DFT results

Within rev-vdW-DF2, Al(CH₃)₂ on Mo(110) (remark: some starts fell apart, so it may be short-lived) is found to have a shortest Al-Mo distance (adsorbate Al, surface Mo) of 2.66 angstrom, a shortest C-Mo distance (adsorbate C, surface Mo) of 2.52 angstrom, a d_max(Al-C) within the adsorbate of 2.06 angstrom and a d_max(C-H) within the adsorbate of 1.11 angstrom.